Simulation summary

We ran rev-vdW-DF2 on AlClI3 on Al/Ni-terminated NiAl(110) (remark: an adsorbate has partly split) and found that its q_Bader(ads) is -0.45 e, its ΔΦ upon adsorption (1 adsorbate per 0.94 nm²) is 0.05 eV and its largest harmonic frequency of the adsorbed species is 476 cm⁻¹.
When the etch step *MoI + *I → MoI2(g) (the Mo is an adatom, and takes I from the terrace) on Mo(110) with a terrace I density of 0.9 per nm² (in-plane supercell area: 1.12 nm2) is calculated with rev-vdW-DF2//r2SCAN+rVV10 (remark: not checked against measurements), the reaction energy with the adsorbed products as the final state is 0.10 eV.
When the reaction O-H* + Si2H6 → O-SiH3* + SiH4 (first ligand exchange) on OH-covered a-SiO2 with 4.1 OH nm⁻² (1.45 nm² simulation cell) is calculated with r2SCAN+rVV10 (remark: one patch of a glass that a learned potential made), the R(H-Si) in the transition-state geometry, new bond is 2.16 angstrom, the R(Si-O) in the transition-state geometry, new bond is 1.87 angstrom, the transition-state interatomic distance of the O–H bond broken in the reaction is 1.04 angstrom, the TS bond length of the Si–Si bond that is cleaved is 2.68 angstrom and the lower bound on the imaginary vibrational wavenumber of the transition state is 398 cm⁻¹.
When the reaction Ir(acac)(CO)2* + H* → Ir(CO)2* + Hacac* on Ir(211) (Hacac: acetylacetone (enol), acac: acetylacetonate) is calculated with RPBE//rev-vdW-DF2 (remark: this method puts whole depositions too far uphill), the energy of reaction with all species adsorbed separately is -0.34 eV.
When the reaction C3H9OSi* + H* → C3H10OSi at a full inhibitor layer of (dimethylamino)trimethylsilane (bound by SiMe3(NMe2) + H* → SiC3H9* + C2H7N; 2.7 per nm²) on amorphous Al2O3 with 7.2 OH per nm² (1.11 nm² cell) is calculated with r2SCAN+rVV10 (remark: one patch of a glass that a learned potential made; the slab has a lower form), the Bader net atomic charge of the reacting Al at the saddle point is 2.59 e and the Bader net atomic charge of the reacting H at the saddle point is 0.64 e.
We ran PW6B95-D3(BJ)//ωB97X-D3(BJ) on the gas-phase reaction between SiHCl3 and CH3 yielding SiCl3 and CH4 by abstraction (remark: the same calculation in ωB97M-V missed its lab check on activation energies) and found that its doublet TS enthalpy relative to isolated reactants (T = 298 K) is 11.7 kJ/mol.
We ran dielectric-dependent range-separated hybrid r2SCAN on an adatom of Se on free-standing monolayer InSe (remark: the defect holds the carrier little better than the perfect sheet does; the same atoms are lower as another defect; such values missed their lab check) and found that its trap level Et − Ev (+2/+1) is -0.25 eV, its trap depth Ec − Et (+2/+1) is 3.43 eV and its absolute (+2/+1) transition level (vacuum level = 0) is -7.19 eV.
We ran rev-vdW-DF2 on the dissociation of adsorbed SiH2F2 into adsorbed SiH2F and F on Mo/Si-terminated tetragonal MoSi2(110) (remark: it probably has a faster way to split) and found that its silicon-fluorine distance in the activated complex (bond being broken) is 2.33 angstrom, its ν‡ (magnitude of the imaginary frequency, fixed slab) is 168 cm⁻¹, its total net Bader charge of the adsorbed species in the TS geometry is -0.73 e and its ZPE difference between transition state and initial state is 0.02 eV.